When rhodium-site gold (site 2 of 2) in VRh6Al (P4/mmm) (1 of 24 replaced) is calculated with MS1 (remark: doubtful: it includes the strain energy of another functional's geometry), the energy of substitution is 0.28 eV.
We ran PBEsol on iridium-site cobalt (next to 2 Fe, 8 Ir and 2 Pt) in FeIr6Pt (P4/mmm) (1 of 24 replaced) (remark: doubtful) and found that its energy of substitution is -0.30 eV.
When chlorine-site iodine in a sheet of SbSeCl (1 of 12 replaced) is calculated with r²SCAN, the energy of substitution is 0.51 eV.
When As substituting for Ge in Zr3GeO8 (I-42m) (1 in 4) is calculated with r²SCAN, the energy of substitution is 3.38 eV.
We ran LDA on nickel-site antimony in Ni2B (I4/mcm) (1 of 16 replaced) (remark: doubtful: it includes the strain energy of another functional's geometry) and found that its energy of substitution is 3.08 eV.
When Zn substituting for Sn (site 1 of 2) in Au4Ag5InSn2 (P3m1) (1 in 8) is calculated with r²SCAN, the energy of substitution is -0.72 eV.
When titanium-site niobium in TiRhCu4 (F-43m) (1 of 4 replaced) is calculated with N12, the energy of substitution is 0.21 eV.
We ran PBEsol on platinum-site zinc in La4Pt (I4/m) (1 of 5 replaced) and found that its energy of substitution is 1.43 eV.
When nickel-site selenium in Ba3NiO4 (R-3c) (1 of 4 replaced) is calculated with r²SCAN, the energy of substitution is 1.14 eV.
When nickel-site platinum (next to 2 In, 6 Ni and 3 Sb) in Ni6In2SnSb (P-6m2) (1 of 24 replaced) is calculated with HSE06, the energy of substitution is 0.26 eV.
When indium-site zinc in In2SnTe (I-42d) (1 of 16 replaced) is calculated with LDA (remark: doubtful: it includes the strain energy of another functional's geometry), the energy of substitution is 0.42 eV.
We ran TM on niobium-site zirconium (site 1 of 2) in NbIr (Pmma) (1 of 12 replaced) (remark: doubtful: it includes the strain energy of another functional's geometry) and found that its energy of substitution is -0.14 eV.
We ran r2SCAN+D3(BJ)-ATM on W substituting for Ti in Ti2NbTa2C5 (R-3m) (1 in 8) and found that its energy of substitution is 1.98 eV.
We ran vdW-DF-cx on Ni substituting for Cu in La4CuZn (P4/mmm) (1 in 4) (remark: doubtful: it includes the strain energy of another functional's geometry) and found that its energy of substitution is -0.02 eV.
We ran PBEsol on iron-site titanium in CuAl2-type FeSn2 (1 of 8 replaced) (remark: not the ground state) and found that its energy of substitution is -0.59 eV.
When indium-site lead in Hf5In2 (P-1) (1 of 8 replaced) is calculated with r²SCAN, the energy of substitution is 0.36 eV.